* InGaZnO₄ in the amorphous phase, O atom (of a hydroxyl; neighbours Ga at 1.87 Å (which has 5 O), In at 2.10 Å (6 O); H at 0.995 Å; 1.0 Å from the defect) at interstitial H (charge +1; as a hydroxyl; nearest metals Ga at 2.3 Å, In at 2.6 Å, Ga at 2.6 Å, Zn at 2.7 Å and Ga at 2.9 Å): HSE06 ΔSCF on r2SCAN geometries (remark: a learned potential made the glass; without the cell's charged background, about 0.2 eV higher per unit of positive charge) O 1s core-level binding energy shift relative to the O average in the defect-free film 1.54 eV